ordered Hf0.25Zr0.5Ti0.25Te2 in P2/m / r2SCAN+D3(BJ) / electronic density of states near the Fermi level (within about 0.4 eV) 0.337 states/eV per atom
ordered Mg0.4Zn0.6S in Imm2 / r2SCAN meta-GGA / lattice constant a 3.881 Å / length of lattice vector b 19.50 Å / unit cell dimension c 5.487 Å